DFT results

SnS-structured monolayer GeSe, +1% equibiaxial strain, uniform 180° polarization switching, no cell relaxation by DFT-r2SCAN (remark: not checked against measurements) => energy barrier ΔE for ferroelectric switching 523.29 meV per 4-atom cell
SnS-structured monolayer GeS, +1% equibiaxial strain, uniform 180° polarization switching, no cell relaxation by DFT (LDA) (remark: not checked against measurements) => energy barrier ΔE for ferroelectric switching 86.95 meV per 4-atom cell
an SnS-type monolayer of SnS, at +1% biaxial strain, uniform polarization reversal at fixed lattice by r2SCAN+rVV10 (remark: not checked against measurements) => energy barrier ΔE for ferroelectric switching 111.25 meV per 4-atom cell
an SnS-type monolayer of SnTe, at -1% biaxial strain, uniform polarization reversal at fixed lattice by DFT-r2SCAN (remark: not checked against measurements) => energy barrier ΔE for ferroelectric switching 19.96 meV per 4-atom cell
an SnS-type monolayer of SnSe, at +4% strain along the armchair axis with the other axis held, uniform polarization reversal at fixed lattice by r2SCAN+rVV10 (remark: not checked against measurements) => energy barrier ΔE for ferroelectric switching 132.44 meV per 4-atom cell